Computed values

Ge2OF5 (#12); r2SCAN; pressure coefficient of the band gap dE_g/dP: -25.1 meV/GPa; computed volume deformation potential of the band gap aV: 1.97 eV; hydrostatic bulk modulus: 78.4 GPa